Simulation summary

r2SCAN+D3(BJ)-ATM run on stannite Cu2ZnGeS4 (I-42m), Ru substituting for Cu, 1 in 8 finished: net spin moment of the cell = 3 μB, largest spin moment on one atom = 1.762 μB
DFT (LDA) run on 2H-MoS2 (P63/mmc), Cu substituting for Mo, 12.5% Cu (remark: doubtful) finished: net spin moment of the cell = 0.247 μB, largest spin moment on one atom = 0.049 μB
DFT (r2SCAN) run on Cd₂ZnS₃ (Cm), neutral Zn vacancy (site 2 of 2), simulation box of 36 atoms (remark: doubtful: the moment doesn't fit the electron count, so bands are partly filled on this k-mesh) finished: net spin moment of the cell = 1.477 μB, largest spin moment on one atom = 0.228 μB
r2SCAN+rVV10 run on LiCaMgSiN₃ (C2/m), S-on-N substitution (4-fold site), 1 of 12 replaced finished: net spin moment of the cell = 1 μB, largest spin moment on one atom = 0.067 μB
DFT-PBEsol run on Ga4Te2SeS, neutral Ga vacancy (site 6 of 8) in a sheet, 32-atom cell (remark: doubtful) finished: net spin moment of the cell = 0.333 μB, largest spin moment on one atom = 0.061 μB
DFT-PBEsol run on cubic UO₂, neutral Cu interstitial, simulation box of 24 atoms finished: net spin moment of the cell = 15 μB, largest spin moment on one atom = 1.900 μB
DFT-PBEsol run on wolframite InTaO₄, C-on-O substitution (next to 1 In and 2 Ta), 1 of 16 replaced finished: net spin moment of the cell = 2 μB, largest spin moment on one atom = 1.085 μB
DFT-PBEsol run on Ni2GeO4 (Fd-3m), Cu substituting for Ge, 1 in 8 finished: net spin moment of the cell = 29 μB, largest spin moment on one atom = 1.552 μB
DFT (r2SCAN) run on alpha-RbN₃ (I4/mcm), Ba-on-Rb substitution, 1 of 8 replaced (remark: doubtful) finished: net spin moment of the cell = 0.334 μB, largest spin moment on one atom = 0.015 μB
hybrid DFT (HSE06) run on double perovskite Ba₂EuNbO₆ (I4/m), neutral O vacancy (4-fold site), simulation box of 30 atoms finished: net spin moment of the cell = 20 μB, largest spin moment on one atom = 6.666 μB
r2SCAN+D4 run on Cs₂Ca₂PAs (P4mm), Na-on-Ca substitution, 1 of 8 replaced finished: net spin moment of the cell = 1 μB, largest spin moment on one atom = 0.160 μB
DFT (r2SCAN) run on SnSSe (I212121), As substituting for Se, 10% As finished: net spin moment of the cell = 1 μB, largest spin moment on one atom = 0.528 μB
DFT (r2SCAN) run on MgCu2SiS4 (Pmn21), Ni substituting for Si, 1 in 4 (remark: doubtful: the moment doesn't fit the electron count, so bands are partly filled on this k-mesh) finished: net spin moment of the cell = 2.109 μB, largest spin moment on one atom = 1.292 μB
SOGGA run on CaPS₃ (P2₁/c), C-on-P substitution, 1 of 8 replaced finished: net spin moment of the cell = 1 μB, largest spin moment on one atom = 0.275 μB
DFT (r2SCAN) run on FeCo₃PtNi₃ (R3̄m), neutral Fe vacancy, simulation box of 32 atoms (remark: doubtful) finished: net spin moment of the cell = 41.52 μB
hybrid DFT (HSE06) run on ordered BaSe₀.₂₅Te₀.₇₅ (Pmmm), neutral Ba vacancy (site 1 of 3), simulation box of 32 atoms (remark: doubtful) finished: net spin moment of the cell = 2 μB
r2SCAN+rVV10 run on Zn₃V₂O₈ (Cmce), Pt-on-vanadium substitution, 1 of 4 replaced finished: net spin moment of the cell = 1 μB, largest spin moment on one atom = 0.334 μB
TPSSh run on Cd₃Zn₂S₃Te₂ (Cm), Ga-on-Cd substitution (site 3 of 3), 1 of 9 replaced (remark: doubtful) finished: net spin moment of the cell = 0.500 μB, largest spin moment on one atom = 0.146 μB
DFT (r2SCAN) run on α-OsP₄, Mn-on-Os substitution, 1 of 6 replaced finished: net spin moment of the cell = 1 μB, largest spin moment on one atom = 1.169 μB
r2SCAN+D3(BJ) run on Cs2RhF4Cl2 (I4/mmm), neutral Cl interstitial, 36-atom cell finished: net spin moment of the cell = 3 μB, largest spin moment on one atom = 0.635 μB
TM run on WMoSe3Te (P-3m1), Bi substituting for Te, 1 in 8 (remark: doubtful: the moment doesn't fit the electron count, so bands are partly filled on this k-mesh) finished: net spin moment of the cell = 0.624 μB, largest spin moment on one atom = 0.072 μB
r2SCAN+rVV10 run on CaMn2As2 (P-3m1), Te substituting for As, 1 in 12 (remark: doubtful) finished: net spin moment of the cell = 0.253 μB, largest spin moment on one atom = 4.228 μB
DFT-PBEsol run on Ta2VO6 (C2/m), F substituting for O (next to 1 Ta), 1 in 24 finished: net spin moment of the cell = 13 μB, largest spin moment on one atom = 2.209 μB
DFT (r2SCAN) run on CsTiTe₂ (C2/c), neutral Cs self-interstitial, simulation box of 32 atoms finished: net spin moment of the cell = 9 μB, largest spin moment on one atom = 1.159 μB
DFT-PBEsol run on Sc₃IrO₆ (R3̄), neutral Ir vacancy (site 1 of 2), simulation box of 40 atoms (remark: doubtful: two programs disagree under PBEsol) finished: net spin moment of the cell = 3 μB
TASK run on fergusonite GdNbO₄, Ag-on-Nb substitution, 1 of 4 replaced finished: net spin moment of the cell = 28 μB, largest spin moment on one atom = 6.747 μB
r2SCAN+rVV10 run on SrSnSeTe (Pmm2), neutral Sn on the Te site, simulation box of 32 atoms (remark: doubtful: the moment doesn't fit the electron count, so bands are partly filled on this k-mesh) finished: net spin moment of the cell = 1 μB, largest spin moment on one atom = 0.407 μB
LDA+U run on MgCd₄ZnTe₆ (P3m1), Sb-on-Te substitution (site 5 of 6), Sb doping level: 16.7% (remark: doubtful) finished: net spin moment of the cell = 0.161 μB, largest spin moment on one atom = 0.052 μB
WC run on TiS₂ (I4₁/amd), Sr-on-Ti substitution, 1 of 8 replaced (remark: doubtful) finished: net spin moment of the cell = 0.000 μB
HLE16 run on LiCl (P63/mmc), neutral Cl vacancy, 48-atom cell finished: net spin moment of the cell = 1.012 μB, largest spin moment on one atom = 0.011 μB
DFT-PBEsol run on Ba₂LaRuO₆ (P1̄), Sc-on-Ba substitution, 1 of 6 replaced (remark: not the ground state) finished: net spin moment of the cell = 8 μB, largest spin moment on one atom = 1.481 μB
HISS run on Ta₂Co₆B (Fm3̄m), C-on-B substitution, 1 of 4 replaced finished: net spin moment of the cell = 13.26 μB, largest spin moment on one atom = 1.125 μB